First-principles data

compound; symmetry; case; functional; distance from Ge to its nearest atom (in the bulk) [Å]; Löwdin charge of Ge (in the bulk) [e]
niobium (Nb); Im3̄m, cubic; substitutional Ge on the Nb site at the 1/2⟨111⟩ edge dislocation, slip vector 1/2⟨111⟩ on (110), line sense along ⟨112⟩, one defect per 8.0 Å of dislocation length; PBEsol; 2.83; -0.50